Calculated properties

[DFT (r2SCAN)] RbOsIrP2 in I-4m2: states at the Fermi level per eV per atom of its element (Os 5d) = 0.41, states at the Fermi level per eV per atom of its element (Ir 5d) = 0.27, states at the Fermi level per eV per atom of its element (P 3p) = 0.18
[DFT (r2SCAN)] orthorhombic Ir5VTi6 in No. 65: states at the Fermi level per eV per atom of its element (Ti 3d) = 0.48, states at the Fermi level per eV per atom of its element (V 3d) = 0.36, states at the Fermi level per eV per atom of its element (Ir 5d) = 0.29
[DFT (r2SCAN)] orthorhombic Sn2PdLa5 in No. 55: states at the Fermi level per eV per atom of its element (La 5d) = 0.87, states at the Fermi level per eV per atom of its element (La 4f) = 0.071, states at the Fermi level per eV per atom of its element (Pd 4d) = 0.12, states at the Fermi level per eV per atom of its element (Sn 5s) = 0.006, states at the Fermi level per eV per atom of its element (Sn 5p) = 0.19
[DFT (r2SCAN)] tetragonal Sn4CuIr in No. 141: states at the Fermi level per eV per atom of its element (Ir 5d) = 0.34, states at the Fermi level per eV per atom of its element (Cu 3d) = 0.092, states at the Fermi level per eV per atom of its element (Sn 5s) = 0.080, states at the Fermi level per eV per atom of its element (Sn 5p) = 0.21
[DFT (r2SCAN)] tetragonal Pt9Zr2Y in No. 123: states at the Fermi level per eV per atom of its element (Y 4d) = 0.059, states at the Fermi level per eV per atom of its element (Zr 4d) = 0.087, states at the Fermi level per eV per atom of its element (Pt 5d) = 0.32
[DFT (r2SCAN)] MgPdIn2 in Cmcm: states at the Fermi level per eV per atom of its element (Pd 4d) = 0.13, states at the Fermi level per eV per atom of its element (In 5s) = 0.076, states at the Fermi level per eV per atom of its element (In 5p) = 0.33
[DFT (r2SCAN)] monoclinic GaCuY4 in No. 15: states at the Fermi level per eV per atom of its element (Y 4d) = 0.87, states at the Fermi level per eV per atom of its element (Cu 3d) = 0.081, states at the Fermi level per eV per atom of its element (Ga 4s) = 0.026, states at the Fermi level per eV per atom of its element (Ga 4p) = 0.36
[r2SCAN+rVV10] monoclinic Sn2AuGeTe4 in No. 10: states at the Fermi level per eV per atom of its element (Au 5d) = 0.15, states at the Fermi level per eV per atom of its element (Sn 5s) = 0.14, states at the Fermi level per eV per atom of its element (Sn 5p) = 0.12, states at the Fermi level per eV per atom of its element (Ge 4s) = 0.065, states at the Fermi level per eV per atom of its element (Ge 4p) = 0.12, states at the Fermi level per eV per atom of its element (Te 5s) = 0.016
[DFT (r2SCAN)] hexagonal Ga3PtY3Si2 in No. 189: states at the Fermi level per eV per atom of its element (Y 4d) = 0.53, states at the Fermi level per eV per atom of its element (Pt 5d) = 0.37, states at the Fermi level per eV per atom of its element (Ga 4s) = 0.098, states at the Fermi level per eV per atom of its element (Ga 4p) = 0.25, states at the Fermi level per eV per atom of its element (Si 3p) = 0.15
[DFT (r2SCAN)] orthorhombic Sn2Rh5La in No. 71: states at the Fermi level per eV per atom of its element (La 5d) = 0.31, states at the Fermi level per eV per atom of its element (La 4f) = 0.074, states at the Fermi level per eV per atom of its element (Rh 4d) = 0.80, states at the Fermi level per eV per atom of its element (Sn 5s) = 0.057, states at the Fermi level per eV per atom of its element (Sn 5p) = 0.25
[DFT (r2SCAN)] A15 IrV3: states at the Fermi level per eV per atom of its element (V 3d) = 0.47, states at the Fermi level per eV per atom of its element (Ir 5d) = 0.18
[DFT (r2SCAN)] monoclinic Au2AgSr6N in No. 14: states at the Fermi level per eV per atom of its element (Sr 4d) = 0.54, states at the Fermi level per eV per atom of its element (Ag 4d) = 0.015, states at the Fermi level per eV per atom of its element (Au 5d) = 0.027, states at the Fermi level per eV per atom of its element (N 2p) = 0.20